DFT (r2SCAN) run on Al2FeMn (Cmmm) finished: largest sphere-integrated spin magnetic moment = 3.16 Bohr magnetons
DFT (r2SCAN) run on Al2Ir2NiZr3Mg (Amm2) finished: Ni NQCC (absolute value) = 9.80 MHz, max. NQR freq. (Ni) = 5.10 MHz, principal component of the electric field gradient at the aluminum site = 0.80 ×10²¹ V/m², Al quadrupolar asymmetry parameter ηQ = 0.36, Al NQCC (absolute value) = 2.84 MHz, max. NQR freq. (Al) = 0.830 MHz